Computed values

1. Zr4In2N (zirconium indium nitride) (I4_1/amd), (110)-oriented surface, 7.8 Å thick: HSE (remark: doubtful: it includes the strain energy of another functional's geometry) surface formation energy 1.91 J/m²
2. Ca2Ir3O8 (calcium iridium oxide) (R-3m), v_Ir⁰ defect, 26-atom simulation cell: GGA-PBEsol DOS within ~0.4 eV of EF 0.657 states/eV per atom
3. Pt5Se3S (P1): HSE (remark: doubtful: it includes the strain energy of another functional's geometry) alloy formation enthalpy from the P21/c parent compounds Pt5Se4 and Pt5S4 5.028 meV/atom
4. KMnVF6 (potassium manganese vanadium fluoride) (P312), (11-20)-oriented surface, 5.5 Å thick: HISS conduction band minimum below the vacuum level 1.81 eV
5. Ti-Sn compound Ti2Sn (P6_3/mmc), Y_Sn defect, 1 out of 12: r²SCAN (remark: doubtful: the average over energy may be far from the value at the Fermi level itself, and can even change the other way) DOS within ~0.4 eV of EF 0.868 states/eV per atom
6. Ba2La4As3N2(101) surface (I4/mmm), 14.3 Å thick: HSE (remark: doubtful: it includes the strain energy of another functional's geometry) surface formation energy 0.65 J/m²
7. HfMoSi4 (hafnium molybdenum silicide) (P4/mmm), (110)-oriented surface, 4.5 Å thick: r²SCAN surface formation energy 1.77 J/m²
8. Sc-Ti-Al compound Sc4TiAl3 (P4/mmm), Lu_Sc defect, 1 out of 16: HSE DOS within ~0.4 eV of EF 0.373 states/eV per atom, spin polarization near the Fermi level -6.99 %, M_tot per cell 14.44 Bohr magnetons, max. atomic spin moment ms 2.028 Bohr magnetons
9. NaCd2InS4 (sodium cadmium indium sulfide) (I-42m): GGA-PBEsol frequency of the lowest Γ-point optical mode (negative values denote imaginary frequencies) 60.22 cm^-1
10. Mg2NiPdO6 (magnesium nickel palladium oxide) (R3): MS2 (remark: doubtful: it includes the strain energy of another functional's geometry) formation energy -1.56 eV per atom
11. Sn4S5 (I4/m), (001) surface, 11.1 Å film: r²SCAN vacuum work function 4.71 eV
12. Zr2PdH2 (zirconium palladium hydride) (I4/mmm), (100)-oriented surface, 6.3 Å thick: r²SCAN slab thickness d between the centres of the outermost atoms 5.116 Å, shortest nearest-neighbor distance 1.998 Å
13. PbCdS2 (P1), Zn substituting for Cd (site 3 of 3), 1 in 6: LDA (remark: doubtful: it includes the strain energy of another functional's geometry) energy of substitution 0.12 eV
14. CoTeBr (Pmmn), sheet, 1 ML: rVV10 formation energy -0.27 eV per atom
15. MgZn2WN4 (magnesium zinc tungsten nitride) (I-42m), (100)-oriented surface, 11.7 Å thick: HSE conduction band minimum below the vacuum level 5.18 eV
16. NaBaIrH6 (sodium barium iridium hydride) (F-43m), Ru_Ir defect, 1 out of 4: LAK M_tot per cell 1 Bohr magnetons, max. atomic spin moment ms 1.005 Bohr magnetons